Computed values

DFT-r2SCAN gives an O atom (bonded to 4 In at 2.07 to 2.41 Å) in non-crystalline InGaZnO₄ formed by cooling at 270 kelvin per picosecond (non-defective cell, melt-quench realization 7) (remark: such values missed their lab check; a learned potential made the glass) a quadrupole coupling C_Q of ¹⁷O of -3.07 MHz and a field-gradient asymmetry η of 0.37.
DFT-PBEsol predicts that Ag-decorated Σ5 (210)[001] symmetric tilt GB in face-centred cubic Cu (1.17 at/nm² of solute) (remark: the same calculation in r2SCAN missed its lab check) has a segregation energy from its most stable site in bulk Cu (negative if bound) (most stable site) of -0.57 eV.
ωB97M-V//r²SCAN+rVV10 predicts that H₂O adsorbed on F-terminated Si(100)-(2×1) with one F per dimer atom (molecular adsorption, coverage 0.85 nm⁻²) (remark: not checked against measurements) has an adsorption energy (negative if bound) of -0.62 eV.
rev-vdW-DF2 predicts that CHCHCC adsorbed on Ru(10-15) has a shortest bond from adsorbate C to surface Ru of 2.01 Å, a longest C-C bond length within the adsorbate of 1.42 Å and a C-H bond length within the adsorbate of 1.10 Å.
r²SCAN+rVV10 gives a rutile TiO₂ supercell (8 formula units) with 1 Sr and 2 Ta substituting for Ti atoms (lowest-energy arrangement identified, zero stress, space group Cm (No. 8), axes of the ideal rutile cell with a ≤ b) (remark: this method missed its lab check; the cell is polar, so this may be a frozen ferroelectric's response; undoped rutile TiO2 comes out much too soft) a soft-mode frequency along a of 191 cm-1, a soft-mode frequency along b of 191 cm-1, a soft-mode frequency along c of 111 cm-1, a soft-mode share of the ionic permittivity along a of 0.19, a soft-mode share of the ionic permittivity along b of 0.19 and a soft-mode share of the ionic permittivity along c of 0.35.
r²SCAN + Boltzmann transport with a constant mean free path predicts that barium disilicide (BaSi₂) (space group #191) (relaxed using the r2SCAN functional) (remark: this method missed its lab check; the lattice has imaginary phonons at 295 K in one or more functionals; the bands' parts of the mean Hall coefficient nearly cancel, so unequal scattering could change even its sign; so anisotropic that a polycrystal's value can lie far from the mean) has an ordinary weak-field Hall coefficient at 295 K (negative if electron-like) (field along a) of -0.049 ×10⁻¹⁰ m³/C, an ordinary weak-field Hall coefficient at 295 K (negative if electron-like) (field along c) of -1.46 ×10⁻¹⁰ m³/C and an ordinary weak-field Hall coefficient at 295 K (negative if electron-like) (averaged over directions) of -0.520 ×10⁻¹⁰ m³/C.
r²SCAN+rVV10//rev-vdW-DF2 gives the reaction SiH2Cl* → SiH2* + Cl* on Si-terminated Mo3Si(110) (remark: the same calculation in rev-vdW-DF2 missed its lab check) an activation barrier from the adsorbed reactant of 0.11 eV.
r²SCAN+rVV10 gives GaCl3 adsorbed on fluorinated bixbyite In2O3(111), with 10.1 F per nm² (coverage 0.56 per nm², intact) (remark: not checked against measurements; one of several forms of this termination; counts from the monomer, though the vapour can be largely dimers; a bond of the surface opens) an adsorption energy (negative if bound) of -2.17 eV.
optB88-vdW//rev-vdW-DF2 gives the loss of one H atom from adsorbed C₂H₂ to the Ir(111) surface, leaving CHC* and H* (remark: the same calculation in rev-vdW-DF2 missed its lab check) an activation barrier from the adsorbed reactant of 1.44 eV and an energy of the transition state relative to the gas-phase reactant of -1.45 eV.
DFT-PBEsol gives a (001) superlattice of rutile TiO2 and SiO2 (3 and 3 cation planes in turn, stress-free, space group Amm2, the ideal rutile cell's axes a ≤ b, single domain at 0 K and fixed strain) (remark: the same calculation in r2SCAN+rVV10 missed its lab check; the cell is polar, so this may be a frozen ferroelectric's response; undoped rutile TiO2 comes out much too soft) a mean static permittivity of 35.1, a static permittivity normal to the layers of 22.6, a static permittivity along a of 41.4, a static permittivity along b of 41.4 and a static permittivity along c of 22.6.
optB88-vdW//rev-vdW-DF2 gives the loss of one H atom from adsorbed AlH₂F to the Mo(110) surface, leaving AlHF* and H* (remark: this method puts whole depositions too far uphill) a reaction energy (each species adsorbed separately) of -0.09 eV.
r²SCAN+rVV10 predicts that an F atom (bonded to Mo; F-Mo 1.85 Å) of intact adsorbed MoF6 on clean α-Al₂O₃(0001) surface (adsorbate coverage of 0.73 per nm²) (remark: partly dissociated, with a bond stretched by over 18%; at best metastable, as a reacted form is lower; a bond of the surface opens) has a height above the adsorbate-free surface's top heavy atom of 4.1 Å.
B2GP-PLYP-D3(BJ)//ωB97X-D3(BJ) predicts that the gas-phase ion-pair formation e⁻ + SnH2(tBu) → SnH(tBu)⁺ + H⁻ + e⁻ (remark: not checked against measurements) has a thermochemical threshold energy at 0 K of 8.81 eV.
ωB97M-V//ωB97X-D3(BJ) predicts that the gas-phase reaction WF6 + Si(CH3)(OSiH3)3 → W(CH3)F5 + SiF(OSiH3)3 (second reactant: a molecular model of a methyl; surface modeled: a low-k organosilicate) (remark: not checked against measurements) has an activation enthalpy at 298 K (from separated reactants, singlet path) of 211.0 kJ/mol.
CCSD(T)//ωB97X-D3(BJ) gives the H⁻ + TaO⁺ ion-pair channel of gas-phase Ta(O)H under electron impact (remark: not checked against measurements; a ground state's spin is unsure) a thermochemical threshold energy at 0 K of 9.64 eV.
PBEsol on r²SCAN geometries gives Ti diffusing by the vacancy mechanism in zirconium mononitride (ZrN) (space group #225) (Zr-site substitutional–vacancy pair, vacancy also on the Zr site) (remark: not checked against measurements) a solute-vacancy binding energy (positive if they attract) of 0.10 eV.
optB88-vdW//r²SCAN+rVV10 gives the reaction SiMe2(NMe2)2 → SiMe2(NMe2)* + NMe2* (SiMe2(NMe2)2 = bis(dimethylamino)dimethylsilane) on hydroxylated monoclinic ZrO₂ (-111) surface with a bridging OH density of 4.5 nm⁻² (surface cell area 1.33 nm²) (remark: not checked against measurements) a reaction energy (from the separated reactants to the adsorbed products, with the surface annealed) of -1.26 eV.
optB88-vdW//rev-vdW-DF2 gives the reaction Co(acac)2(g) + 2 Al(CH3)2Cl(g) → CoAl(s) + 1/2 AlCl3(g) + 1/2 AlCl(g) + 7/2 C2H4(g) + 4 CO(g) + 3 CH4(g) (acac: acetylacetonate) (remark: this method missed its lab check, putting depositions too far uphill) an electronic reaction energy of 5.05 eV, a reaction free energy with each gas at 1 bar (200 °C) of -1.15 eV, a reaction free energy with each gas at 1 bar (300 °C) of -2.32 eV and a reaction free energy with each gas at 1 bar (400 °C) of -3.47 eV.
DFT-r2SCAN predicts that the C54 TiSi2(001) / 3 atomic planes of Ta-terminated rock-salt TaN(111) / bcc Mo(110) junction (bottom to top, 6:14:16 surface-cell matching, strain up to 2.5%, close-packed rows rotated by 18° then 0° from one crystal to the next, a < b < c) (remark: this method missed its lab check; an idealized interface) has a work of adhesion (between the lower TiSi2 and the TaN) of 4.42 J/m² and a work of adhesion (between the TaN and the upper Mo) of 5.87 J/m².
DFT-PBEsol gives the type A step edge (close-packed, square-microfaceted) on the nitrogen-terminated (111) face of titanium mononitride (TiN) (space group #225) (1 ML step without reconstruction, from vicinal (335) (w_terrace = 9.5 Å), 2nd most stable step-edge termination at mid-range μ in PBEsol, CN_min = 3 (Ti), ΔN_N = −1.3 per period referenced to bulk and terraces, at the 5-coordinate N site, neighbour cutoff 2.53 Å) an outward displacement from the bulk site (normal to the vicinal surface) of 0.00 Å and a mean change in its bond lengths from the bulk of -1.9 %.
ωB97M-V//r²SCAN+rVV10 with a CCSD(T) cluster correction gives the ligand transfer F* + AlCl(CH3)2 → CH3* + AlFCl(CH3), which hands CH3 to a top Si atom (originally bonded to 3 O and 1 F) on amorphous SiO2 with 4.1 F per nm² (1.45 nm² cell) (remark: not checked against measurements; one patch of a glass that a learned potential made) an adsorption energy before reaction (negative if bound) of -0.77 eV, a reaction energy (from the separated reactants to the separated products) of -0.55 eV, a reaction energy (from the separated reactants to the adsorbed products, before desorption) of -1.26 eV and a desorption energy of the gaseous product of 0.71 eV.
RPBE//r²SCAN+rVV10 gives the etch step (*Ge)(*GeCl)(*Si)SiCl + Cl2(g) → (*Ge)(*Si)SiCl2 + *GeCl2 (Cl2 breaking the Si-Ge dimer bond) on Si₀.₅Ge₀.₅(100) (2×1) reconstruction with one Cl on each atom of the dimers (1.22 nm² supercell) (remark: r2SCAN+rVV10 missed its lab check on barriers; a lower path may exist; one random arrangement of the alloy) an activation barrier (from the adsorbed state) of 1.79 eV, a transition-state energy (relative to the separated reactants) of 1.92 eV, a reverse barrier of 2.09 eV and an overall barrier (largest rise from any state to a later one) of 1.92 eV.
optB88-vdW//rev-vdW-DF2 gives SiH3CH3 adsorbed on Si-terminated TiSi(210) (axes b < c < a) (remark: the same calculation in rev-vdW-DF2 missed its lab check on binding energies) a harmonic free energy of adsorption at 10 Pa (200 °C) of 0.14 eV, a harmonic free energy of adsorption at 10 Pa (300 °C) of 0.39 eV and a harmonic free energy of adsorption at 10 Pa (400 °C) of 0.64 eV.
transition-state theory on optB88-vdW//r²SCAN+rVV10 gives bis(ethylcyclopentadienyl)ruthenium adsorbed on a full inhibitor layer of aniline (bound by aniline + OH* → C6H6N* + H2O; 2.7 per nm²), less one molecule per cell, on a-TiO₂ (4.1 OH/nm²) (10 Pa gas pressure, 1.46 nm² cell) (remark: not checked against measurements; one patch of a glass that a learned potential made; with estimated vibrations) a log10 of the equilibrium fractional coverage by the intact molecule, ignoring reactions (250 °C) of -1.7.